First-principles data

* Cd2GaPN4 in Pmn2_1, #31, on the lattice of Cd2InPN4: DFT-HSE06 calculated band gap 1.7 eV
* Ta2Nb3TiC6 in P3m1: SCAN calculated band gap 0.0 eV